An O atom (neighbours In at 2.03 Å (which has 5 O), In at 2.07 Å (5 O), In at 2.10 Å (6 O); 2.58 Å from the defect) at an O vacancy holding one H (charge +1; as H on metal; the missing O was bonded to 1 In and 3 Zn; nearest metals Zn at 1.9 Å, Zn at 2.3 Å, In at 2.6 Å, Zn at 2.9 Å and Ga at 3.2 Å) in a-InGaZnO₄ model prepared by cooling at 270 K/ps was studied in r2SCAN ΔSCF (remark: not checked against measurements; a learned potential made the glass; includes a lasting rearrangement of the glass; without the cell's charged background, about 0.2 eV higher per unit of positive charge), where its core-level O 1s binding-energy shift (relative to its element's mean in the defect-free film) equals -0.68 eV. An O atom (in Cl2HfO; bonded to Hf; accepting an H bond from O) of the adsorbed product of the step O-HfCl3* + O → O-HfOCl2* + Cl (earlier: HfCl4 binds at O-H and loses Cl as HCl) on (101)-oriented α-cristobalite SiO₂ with a single-silanol surface concentration of 4.9 × 10¹⁴ cm⁻² (θ = 0.61 nm⁻²) was studied in r2SCAN ΔSCF on r2SCAN+rVV10 geometries (remark: not checked against measurements; the product may have lower forms; less sure, as electrons probably drifted into a level that the hole pulls down; about the mean of a spin-split line), where its core-level O 1s binding-energy shift (relative to O bonded to 2 H in gaseous H2O) equals -3.17 eV and its final-state (screening) part of the O 1s shift (relative to O bonded to 2 H in gaseous H2O) equals -4.43 eV.